DFT results

Cs3PS4 in I-43m by DFT (PBEsol) (remark: doubtful: the cell is unstable against strain in DFT) -> second-order elastic constant C11 35.55 GPa, second-order elastic constant C12 4.60 GPa, second-order elastic constant C44 -5.73 GPa
Cu2Ta3 in P-3m1 by EAM (force field) -> second-order elastic constant C11 125.0 GPa, second-order elastic constant C12 164.9 GPa, second-order elastic constant C13 88.36 GPa, second-order elastic constant C33 191.2 GPa, second-order elastic constant C44 3.77 GPa
Mo3Al2Cu3 in P-4m2 by DFT (PBEsol) (remark: doubtful: the cell is unstable against strain in DFT) -> second-order elastic constant C11 169.6 GPa, second-order elastic constant C12 223.5 GPa, second-order elastic constant C13 162.5 GPa, second-order elastic constant C33 229.4 GPa, second-order elastic constant C44 68.67 GPa
Pb5Se4Te in R3m by PET-OMat-S (machine-learned potential) -> second-order elastic constant C11 42.68 GPa, second-order elastic constant C12 44.03 GPa, second-order elastic constant C13 3.87 GPa, second-order elastic constant C33 7.80 GPa, second-order elastic constant C44 8.66 GPa
MnRuAuAl in F-43m by PET-OMat-S (machine-learned potential) (remark: doubtful: the cell is unstable against strain in DFT) -> second-order elastic constant C11 146.9 GPa, second-order elastic constant C12 173.8 GPa, second-order elastic constant C44 89.68 GPa
Mn2GaGe in Fm-3m by PET-OMat-S (machine-learned potential) -> second-order elastic constant C11 100.7 GPa, second-order elastic constant C12 149.2 GPa, second-order elastic constant C44 18.18 GPa
V7Cr in I4/mmm by PET-OMat-S (machine-learned potential) -> second-order elastic constant C11 193.5 GPa, second-order elastic constant C12 198.0 GPa, second-order elastic constant C13 135.8 GPa, second-order elastic constant C33 250.9 GPa, second-order elastic constant C44 -3.03 GPa
CsNaI2 in P4/nmm by DFT (PBEsol) (remark: doubtful: the cell is unstable against strain in DFT) -> second-order elastic constant C11 -28.82 GPa, second-order elastic constant C12 54.96 GPa, second-order elastic constant C13 3.53 GPa, second-order elastic constant C33 17.72 GPa, second-order elastic constant C44 1.76 GPa